crystal  case  functional  remark  result
corundum (Al2O3)  Pd(Al), charge -3, atom: Al with 6 O at 1.85 to 1.97 Å, 3.3 Å from the defect  HSE06 ΔSCF on r2SCAN geometries  such values missed their lab check, which had only other elements  Al 2p core-level shift relative to the perfect crystal -1.62 eV
Al2O3 on Al0.25Ga0.75N(0001)  Al atom (bonded to 2 O at 1.80 to 1.87 Å and 2 N at 1.88 to 1.90 Å; 1.9 Å from the defect's centre; 0.8 Å into the Al0.25Ga0.75N from the interface at the Ga face (0001) of Al0.25Ga0.75N) at an N vacancy (charge +1; 1.5 Å into the Al0.25Ga0.75N from the interface at the Ga face (0001) of Al0.25Ga0.75N) in a stack  HSE06 ΔSCF  atoms' shifts narrowly missed their lab check; one small model of the interface; the glass has partly ordered; includes a wider rearrangement of the stack; atoms move off their sites; the frozen core made Al's shifts 12% off in test molecules  ΔBE(Al 2p) vs. the interior average of defect-free Al0.25Ga0.75N 0.94 eV
AlN  Sc(Al), charge 0, atom: Al with 4 N at 1.89 to 1.93 Å, 4.9 Å from the defect  PBEsol ΔSCF on r2SCAN geometries  such values missed their lab check, which had only other elements  Al 2p core-level shift relative to the perfect crystal 0.15 eV
amorphous Al2O3 on amorphous SiO2  Al atom (bonded to 4 O at 1.71 to 1.86 Å; 2.3 Å from the defect's centre; 2.8 Å into the amorphous Al2O3 from the interface) at interstitial H (charge +1; 4.0 Å into the amorphous Al2O3 from the interface) in a stack  r2SCAN ΔSCF on HSE06 geometries  atoms' shifts narrowly missed their lab check; one small model of the interface; the frozen core made Al's shifts 12% off in test molecules  Al 2p chemical shift relative to the same atom in the absence of the defect 1.46 eV